compound & symmetry & system & observed & theory & remark & result \\
\hline
strontium tin sulfide (Sr$_2$SnS$_4$) & Ama2, No. 40 & - & - & DFT-HSE06 & - & calculated minimum vertical gap between the valence and conduction bands 3.62 eV; calculated energy gap including spin-orbit interaction 3.58 eV \\
BaMg2Ga2N4 & Cm & anion: N & - & DFT-r2SCAN & - & reaction energy for hydrolysis to NH$_3$ -2.81 eV per H₂O \\
gallium molybdenum oxide (Ga$_2$MoO$_6$) & P4$_2$/mnm, No. 136 & - & - & r²SCAN, harmonic & - & frequency of the lowest-lying optic mode at the Brillouin-zone centre (r²SCAN, imaginary taken as negative) 25 1/cm; maximum Γ-point phonon frequency ω$_{max}$ (r²SCAN, no non-analytic term correction) 842 1/cm; minimum r2SCAN phonon frequency at cell-doubling zone-boundary points (negative if imaginary) 6 1/cm; largest imaginary phonon frequency (r2SCAN, given as negative, 0 if none) 0 1/cm; ω$_{max}$ (r2SCAN) 845 1/cm; phonon DOS centroid (r2SCAN) 381 1/cm \\
Ba-Ag-Ga compound BaAg$_4$Ga$_2$ & Cmmm, No. 65 & (100) facet & - & DFT-r2SCAN & - & work function 3.61 eV \\
lutetium nickelate(11-3) & Pnma, No. 62 & - & - & DFT-r2SCAN & on (11−3), next to Lu and O & DFT-r2SCAN reaction barrier for H$_2$ dissociation from the adsorbed molecular precursor 0.27 eV; energy barrier for dissociating gaseous H$_2$ on the surface (r²SCAN) 0.076 eV; energy of the H$_2$ dissociation transition state with the r2SCAN functional 0.08 eV \\
magnesium telluride(110) & F-43m, No. 216 & - & - & band alignment (HSE06, as a correction to r²SCAN+rVV10) & - & energy difference E$_C$ − E(H⁺/H₂) at pH 7 (HSE06, vacuum scale) 0.99 eV; E(O₂/H₂O) − E$_V$ (HSE06, pH 7) 1.11 eV; min(HER margin, OER margin) at pH = 7 (HSE06, most stable surface) 0.99 eV \\
cadmium iodide & I-42d, No. 122 & - & CdI2 (phase not stated): band gap = 3.48 eV & r²SCAN+rVV10 & - & calculated energy band gap 2.79 eV \\
iron chromium vanadium oxide (Fe$_3$CrV$_4$O$_{16}$) & P2/m, No. 10 & - & - & r²SCAN+U & - & calculated energy band gap 1.86 eV \\
Ba-Mg-Ag compound Ba$_4$MgAg$_3$ & Pmm2, No. 25 & neutral vacant magnesium site (Va$_{\mathrm{Mg}}$), Mg-rich growth conditions & - & DFT-r2SCAN & - & formation enthalpy 0.15 eV \\
U-Al compound U$_2$Al & P6/mmm, No. 191 & - & - & DFT-r2SCAN & - & calculated energy band gap 0.00 eV \\
Cs2PtSb2 & Cmcm & - & - & r²SCAN+rVV10 & - & E$_{form}$ -0.61 eV per atom \\
magnesium iridium boride (Mg$_4$Ir$_2$B$_3$) & C2/m, No. 12 & (100) facet & - & RPBE & - & RPBE adsorption energy of H -0.66 eV; RPBE adsorption energy of O -1.44 eV; RPBE adsorption energy of H relative to that of O 0.78 eV \\
Pd-Ag compound PdAg$_6$ & R-3m, No. 166 & - & - & DFT-PBEsol & - & calculated density 10.90 g/cm^3; energy relative to competing phases 41 meV/atom; total density of states (TDOS) at E$_F$ 0.28 per eV per atom \\
Al$_8$Cu$_4$Ag$_3$KTe$_{16}$ & I-4, No. 82 & - & - & HSEsol & - & calculated energy gap including spin-orbit interaction 1.83 eV; calculated density 5.12 g/cm^3; energy relative to competing phases 58 meV/atom \\
In$_8$CdBi$_8$Sr$_7$Ba$_8$O$_{48}$(1-21) & P1, No. 1 & - & - & DFT-r2SCAN & - & specific surface energy 1.17 J/m^2 \\
YBi2O4Br & P4/mmm & - & - & r²SCAN+rVV10 & - & E$_{form}$ -2.23 eV per atom \\
Al7Ti8SbN16 & P-1 & - & - & DFT-r2SCAN & - & shear modulus 195 GPa; E 469 GPa \\
rhodium gallium silicide (Rh$_5$Ga$_2$Si) & Pbam, No. 55 & - & - & DFT-r2SCAN & - & net magnetic moment μ 0.00 μ_B/atom \\
Al$_2$W$_3$GeSi$_3$(11-1) & C2, No. 5 & - & - & DFT-r2SCAN & - & specific surface energy 2.29 J/m^2 \\
Hf-Ni-Bi compound HfNiBi & F-43m, No. 216 & - & - & r²SCAN+rVV10 & - & calculated density 12.51 g/cm^3; energy relative to competing phases 142 meV/atom; cohesive energy E$_c$ 4.97 eV per atom; total density of states (TDOS) at E$_F$ 0.55 per eV per atom \\
sodium nickel oxide (Na$_2$Ni$_3$O$_5$) & C2/m, No. 12 & - & - & r²SCAN+U & the magnetic order is undecided & net magnetic moment μ 0.00 μ_B/atom \\
fluorite-type nickel disilicide & - & - & work function = 5.03 eV & r²SCAN, for its lowest face & - & E$_{surf}$ 1.14 J/m^2; work function 4.66 eV \\
HfTi3N4 & Pm-3m & interstitial Ne & - & DFT-r2SCAN & with the framework broken & binding energy of a single interstitial Ne atom -7.64 eV \\
BiAsTe$_3$ & P2$_1$/m, No. 11 & - & - & r²SCAN+rVV10 & - & net magnetic moment μ 0.00 μ_B/atom \\